DFT results

## Rh5As4P (space group #26)
r2SCAN+rVV10 results
magnetic moment: 0.00 μB/atom

## Si3PCl (space group #31)
vdW-DF-cx results
magnetic moment: 0.00 μB/atom

## ZrErSbO5 (space group #14)
r2SCAN results
remark: 4f moments left out
magnetic moment: 0.00 μB/atom

## YSbSe4 (space group #9)
r2SCAN+rVV10 results
magnetic moment: 0.00 μB/atom

## RuZrF8 (space group #65)
r2SCAN+rVV10 results
magnetic moment: 0.00 μB/atom

## Mg3(BO3)(CO3)(OH) (space group #8)
HSE06 results
magnetic moment: 0.00 μB/atom

## beta1-ZnNi
r2SCAN+rVV10 results
magnetic moment: 0.00 μB/atom

## Fe2IrPt2 (space group I4/mmm)
r2SCAN results
magnetic moment: 0.00 μB/atom